Computed values

wurtzite Al0.67Sc0.33N with Be on 4.17% of the cation sites and O on 4.17% of the anion sites, stress-free, one quasi-random Al30Sc16Be2N46O2 cell, single domain by HSE06 (remark: not checked against measurements) => elastic tensor component C11 300 GPa, elastic tensor component C12 141 GPa, elastic tensor component C13 128 GPa, elastic tensor component C33 203 GPa, elastic tensor component C44 103 GPa
gaseous c-C5H10, name: cyclopentane by binary-encounter-Bethe (BEB) theory on Hartree-Fock orbitals with an ωB97M-V threshold (remark: not checked against measurements) => electron-impact total ionization cross section (TICS) at 12 eV 0.0932 Å², electron-impact total ionization cross section (TICS) at 15 eV 1.28 Å², electron-impact total ionization cross section (TICS) at 20 eV 4.03 Å², electron-impact total ionization cross section (TICS) at 30 eV 8.35 Å², electron-impact total ionization cross section (TICS) at 50 eV 12.0 Å², electron-impact total ionization cross section (TICS) at 70 eV 12.8 Å²
a-Y2Si2O7, reaction Si-O + H2O → Si-OH + H-O of one molecule with one Si-O bond, single site picked for low TS energy, d(Si–O) = 1.57 Å, attacked Si coordination 4 O, leaving O coordination 1 Si + 1 Y, ∠Si–O–Y = 139° by transition-state theory on r2SCAN+rVV10 (remark: not checked against measurements; a learned potential made the glass; other bonds change too; may be several orders of magnitude too high; the search is unsure in glasses with a metal; the highest of 2 saddles; rough, as the saddle's unstable mode wasn't resolved; the attacked bond doesn't fully break; includes a lasting rearrangement of the glass; a higher saddle may lie on the way; no tunnelling or back reaction) => log10 of the rate in s⁻¹, normalized per bond, at the equilibrium gas loading for 1 bar and 25 °C -5.2
amorphous SiO2 with 4.1 OH/nm², tricarbonyl(trimethylenemethane)ruthenium adsorbed on a full inhibitor layer of butyl(dimethylamino)dimethylsilane (bound by SiMe2(nBu)(NMe2) + H* → SiC6H15* + C2H7N; 2.1 per nm²), simulation cell cross-section 1.45 nm² by r2SCAN+rVV10 (remark: one patch of a glass that a learned potential made; the slab has a lower form) => minimum interatomic distance between C of the adsorbed molecule and H of the inhibitor layer 2.71 angstrom, Δz of the precursor's Ru from the undisturbed layer's top heavy atom, positive above it 1.2 angstrom, net Bader charge on the adsorbed molecule -0.01 e
gaseous Ga(OEt)3, name: triethoxogallium by PBE0-D3(BJ)//ωB97X-D3(BJ) (remark: not checked against measurements) => ionisation energy (vertical) 9.43 eV, adiabatic ionization energy (AIE) 8.93 eV, EA_adiab 0.79 eV, first VDE of the corresponding monoanion 2.03 eV
non-crystalline In–Ga–Zn oxide with [In]:[Ga]:[Zn] = 1:3:6, Zn atom (bonded to 3 O; to 4 O without the defect; 1.81 Å from the defect) at an O vacancy holding one H (charge -1; as H on metal; the missing O was bonded to 1 Ga and 2 Zn; nearest metals Ga at 1.5 Å, Zn at 1.7 Å, Zn at 1.8 Å, Zn at 2.7 Å and Ga at 3.3 Å) by r²SCAN (remark: not checked against measurements; a learned potential made the glass; metals trap two of the electrons, and in HSE06 such forms are almost never as stable as charge +1; without the cell's charged background, about 0.2 eV higher per unit of positive charge; with the core hole its sign may differ) => initial-state chemical shift of the Zn 1s binding energy from its mean in the defect-free film 0.51 eV, initial-state Zn 1s core-level shift (CLS) from the same atom's binding energy in the pristine structure 0.60 eV
magnesium substituted for aluminum at the (101)[010] symmetrical tilt grain boundary in theta-CuAl2, 1 solute atom per 0.92 nm² by r²SCAN (remark: not checked against measurements; a lower structure of the clean boundary exists) => solute-induced change in the work of separation per solute atom in the Rice-Wang model, lowest-energy site on either fracture surface (negative = embrittling) -0.03 eV, areal change in separation energy caused by the solute, for the most favorable site on either fracture surface -0.01 J m⁻², segregation energy at the free surface for the solute in its preferred site on either fracture surface, zero at a substitutional site in bulk CuAl2 (negative = segregates) -0.32 eV
gas-phase reaction Cr(acac)3 → Cr(acac)2 + acac, acac: acetylacetonato by PBE0-D3(BJ) => d(Cr-O) to the leaving ligand in the reactant 1.967 angstrom, total Mayer-Wiberg bond order to the leaving ligand 0.79, sum of Bader atomic charges over the leaving ligand in the reactant -0.66 e, bond snapping energy (electronic, unrelaxed fragments) 485 kJ mol⁻¹
freestanding 1T-ZrSe2 monolayer with one Zr adatom by r2SCAN+rVV10 with spin–orbit coupling (remark: such values missed their lab check) => (+/2+) thermodynamic transition level above the valence band edge 0.08 eV, (+/2+) thermodynamic transition level below the conduction band edge 0.61 eV, ε(+2/+1) − E_vac -5.76 eV, (0/+) thermodynamic transition level above the valence band edge 0.36 eV, (0/+) thermodynamic transition level below the conduction band edge 0.33 eV, ε(+1/0) − E_vac -5.48 eV
TaSi2 (No. 180), Si vacancy at the (0001) stacking fault, fault vector 1/6[2-1-10] by r²SCAN (remark: not checked against measurements) => E_seg at the site nearest the fault plane, negative for binding 0.086 eV
MgO (Fm-3m), interstitial F by r2SCAN with HSE06 band edges (remark: a lower state may be missing; a further charge may be stable) => lowest thermodynamically stable charge state -1 e
elementary step *MoF6 + *BH2 → *MoF5 + *BH2F on the Mo(110) surface by r2SCAN+rVV10//rev-vdW-DF2 (remark: the same calculation in rev-vdW-DF2 missed its lab check; an adsorbed state has a lower form, perhaps behind a barrier; the path may rise further; a lower minimum lies just before the saddle; only an estimate, as no saddle converged; further bonds break past the saddle) => reaction barrier referenced to the separately adsorbed reactants 0.15 eV
elementary step cyclo[C(CHCH2)CH(O)CHCHCHCH]* + O* -> cyclo[C(CHCH)CH(O)CHCHCHCH]* + OH* on the Ru(10-15) surface by RPBE//rev-vdW-DF2 (remark: not checked against measurements) => ΔE_rxn (species adsorbed separately) 0.68 eV
H-Si(100) surface (2×1, 1 H on each dimer atom), etch step H2O2(g) → H2O (near the surface, with no covalent bond to it) + O (on a further Si and its neighbour Si), with the surface's Si-Si parted (the first reaction of H2O2 near the Si-Si dimer bond of (*Si)2(*SiH)SiH; biaxially strained by +2%), supercell cross-section 1.23 nm² by HSE06-D3(BJ)//r2SCAN+rVV10 (remark: r2SCAN+rVV10 missed its lab check on barriers; another bond may react more easily) => activation energy Ea with respect to the adsorbed reactant state 1.19 eV, ETS (relative to separated reactants) 0.91 eV, ΔE‡_rev 5.78 eV, overall barrier height (largest energy of any state relative to any preceding state) 1.19 eV
HfCl4/fluorinated α-Al2O3(0001) (15.3 bridging F nm⁻²), molecular adsorption, coverage 0.73 nm⁻² by r2SCAN+rVV10 => deformation energy of the surface 0.00 eV, energy cost of distorting the adsorbate from its free geometry to its adsorbed geometry 0.00 eV, adsorbate-slab interaction energy, excluding deformation energies -0.36 eV, non-local dispersion part of the adsorption energy -0.29 eV, zero-point energy change upon adsorption (ΔZPE) 0.01 eV, ω_max of the adsorbate (harmonic) 398 cm⁻¹
LaPt2B (No. 180), r²SCAN geometry by r2SCAN + Boltzmann transport with a constant mean free path (remark: this method missed its lab check) => Hall carrier density at 295 K from the absolute value of the average Hall coefficient 1.01 ×10²² cm⁻³, μH(295 K) per nm of mean free path 2.09 cm²/Vs